Cl on O's site in amorphous InGaZnO4 (cooled at 270 K/ps); r2SCAN (remark: a learned potential made the glass; not checked against measurements); standard deviation over sites of the Fermi level, counted upwards from the conduction band minimum, at which the ion takes two electrons and parts into a neutral O vacancy and a distant ion (charge +1): 0.44 eV